DFT results

compound	case	method	remark	work function of the adsorbate-covered surface [eV]
clean Al(111)	reacted Mo(CO)6 (split into C6MoO5 (on Al) and O (on Al)), surface coverage 0.91 nm⁻²	r2SCAN on r2SCAN+rVV10 geometries	other products may be lower	5.04
bare (100) face of TiN	intact adsorbed SiH3, surface coverage 0.86 nm⁻²	r2SCAN on r2SCAN+rVV10 geometries	-	3.48